tetragonal ordered Mg₀.₅Zn₀.₅Se in P4̄m2, Mg-site Sn, atomically ordered alloy by HSE06 → nearest-neighbour Sn–Se distance, charge state +2 2.53 Å, Sn displacement from the ideal lattice site, charge state +2 0.01 Å, nearest-neighbour Sn–Se distance, charge state 0 2.82 Å, Sn displacement from the ideal lattice site, charge state 0 0.02 Å